Simulation summary

| compound | system | functional | remark | result |
|---|---|---|---|---|
| short-circuited metal-insulator-metal stack (metal: Pt(111), insulator: wurtzite Al0.67Sc0.33N(0001)) | 8 cation planes thick, ordered alloy with zigzag chains of the rarer cation, fcc Pt strained to fit the film, single domain, with In in place of all the outermost cations at its top interface | r2SCAN+rVV10 | not checked against measurements; an interface reacted | excess energy of the P↑ state over the P↓ state -1.69 J/m2; top-electrode voltage at which both polarization states are equally stable (to first order) 0.77 V |
| a shorted capacitor of polar (Pca21) ZrO2 (001) between Ti-ended TiN(111) electrodes | 8 cation planes thick, rock-salt TiN strained to fit the film, abrupt single-domain model, polarization counted from cubic fluorite, with 1/2 O removed and 1/2 N added for each outermost cation at its top interface | PBEsol on r2SCAN+rVV10 geometries | not checked against measurements | excess energy of the P↑ state over the P↓ state -0.19 J/m2 |
| short-circuited Pt(111)/Hf0.5Zr0.5O2(111)/Pt(111) capacitor with the film in the ferroelectric Pca2_1 phase | 6 cation planes thick, ordered alloy, fcc Pt strained to fit the film, abrupt single-domain model, polarization counted from cubic fluorite, with 1 O added for each outermost cation at its top interface | PBEsol on r2SCAN+rVV10 geometries | not checked against measurements; an electrode reconstructed; an energy is sensitive to the k-mesh | excess energy of the P↑ state over the P↓ state -0.30 J/m2 |
| shorted capacitor of wurtzite Al0.67Sc0.33N (0001) on Pt(111) and under W-ended WN(0001) | 8 cation planes thick, ordered alloy with zigzag chains of the rarer cation, fcc Pt and NiAs-type WN strained to fit the film, abrupt single-domain model | spin-polarized r2SCAN+rVV10 on geometries relaxed without spin | not checked against measurements | excess energy of the P↑ state over the P↓ state 1.96 J/m2 |
| ferroelectric orthorhombic (Pca2_1) Hf0.5Zr0.5O2(001) sandwiched between RuAl(110) electrodes under short-circuit conditions | 8 cation planes thick, ordered alloy, CsCl-type RuAl strained to fit the film, abrupt single-domain model, polarization counted from cubic fluorite, with 1 O removed for each outermost cation at its top interface | RPBE on r2SCAN+rVV10 geometries | not checked against measurements | excess energy of the P↑ state over the P↓ state 0.44 J/m2 |
| short-circuited Ru(0001)/Hf0.5Zr0.5O2(111)/Ru(0001) capacitor with a polar Pca2_1 film | 6 cation planes thick, ordered alloy, hcp Ru strained to fit the film, abrupt single-domain model, polarization counted from cubic fluorite, with V in place of all the outermost cations and 1/2 O added for each outermost cation at its top interface | LDA on r2SCAN+rVV10 geometries | not checked against measurements | excess energy of the P↑ state over the P↓ state -0.52 J/m2 |